W₂Ru₃Ni in Cm, +2.4% biaxial strain in the (100) plane, other dimensions held by r²SCAN+SOC → density of states within about 0.2 eV of the Fermi energy 1.069 states/eV per atom
Nb₂CrAg in P4/mmm by MACE-MPA-0 (machine-learned potential) (remark: without LO-TO splitting) → highest phonon wavenumber at q = 0 (without LO–TO splitting) 170 cm-1
Na2LiMnH6 in P-3m1 by HSE06 (remark: doubtful: it includes the strain energy of another functional's geometry) → formation energy from the elements -0.17 eV per atom
C₄Cl₃CoO₄Si in R3 by rVV10 → elastic tensor component C33 28.51 GPa, elastic tensor component C44 4.74 GPa, Poisson's ratio (Hill) 0.337
2H-NbS₂ by GFN1-xTB (tight binding) (remark: doubtful: it relaxed to a cell whose proportions differ from the given one's by over 8%) → atomic volume 16.2 A^3/atom
RuI₃ in P6₃/mcm by rMS-RPBEl → density of states within about 0.2 eV of the Fermi energy 0.987 states/eV per atom
Cr₃NbV₂N₆ in P3m1 by HSE06 (remark: doubtful) → calculated band gap 0.00 eV
Fe₅Sn in P3̄m1, -3% biaxial strain in the (0001) plane by r²SCAN → net magnetic moment μ 2.13 μB/atom